Simulation summary

* AlH2(EtCp) adsorbed on Al/Ni-terminated NiAl(110): rev-vdW-DF2 (remark: some starts fell apart, so it may be short-lived) minimum adsorbate–surface Al–Ni distance 2.35 Å, minimum Al(ads)-Al(surf) bond distance 2.82 Å, minimum adsorbate–surface H–Ni distance 1.54 Å, d_max(C-C) within the adsorbate 1.53 Å, length of the longest Al-C bond within the adsorbed species 2.12 Å, length of the longest Al-H bond within the adsorbed species 1.91 Å